## Mg4YPt2 (P42/mnm), (001) surface, 11.1 Å film
r2SCAN+D3(BJ)-ATM results
remark: doubtful
density of states N(E) averaged over approximately E_F ± 0.2 eV: 0.499 states/eV per atom

## Ba4Bi4MgZn (I222, no. 23)
PET-OMat-S (machine-learned potential) results
B_0: 27 GPa

## Bi3O6Sc (R-3, no. 148)
DFT-r2SCAN results
directionally averaged hole effective mass (harmonic mean): 1.258 m₀
median ħω of optical transitions: 6.211 eV

## AgGaP2S6 (C2, no. 5)
HSE06+D3 results
volume per atom: 21 Å^3/atom

## CoNi3Cu4 (Fmm2)
EAM (force field) results
volume per atom: 12 Å^3/atom

## Mg2BeCd3Te6 (P3m1)
WC results
ΔH_f: -0.5 eV per atom

## Al2O6W (P-31m, no. 162), (11-20)-oriented surface, 4.8 Å thick
DFT-r2SCAN results
surface energy per unit area: 1.4 J m-2

## MgZr6N (P-1)
MS-PBEl results
density of states N(E) averaged over approximately E_F ± 0.4 eV: 0.936 states/eV per atom

## F6MgSrZn (P312, no. 149)
CAM-B3LYP results
volume per atom: 14 Å^3/atom

## As2Se3 (C2/m, no. 12), free-standing 2D crystal, 2L
PET-OMat-S+D3(BJ) (machine-learned potential) results
energy of cleavage: 0.5 J m-2

## VGe2 (P6222)
DFT-r2SCAN results
mass density: 7.535 g/cm3
mean nearest-neighbour distance: 2.584 angstrom
a: 4.777 angstrom
unit-cell parameter c: 6.564 angstrom
mean Ge–neighbor distance (10 nearest neighbors): 2.689 angstrom
lab value: a = 4.806, c = 6.634 Å (C40 (CrSi2 type), metastable, synthesized at high pressure, X-ray powder diffraction)

## Ag2PbMnCl6 (R-3), neutral Cl interstitial, 30-atom cell
DFT (LDA) results
total magnetic moment per cell: 14 Bohr magnetons
largest on-site spin moment: 4.730 Bohr magnetons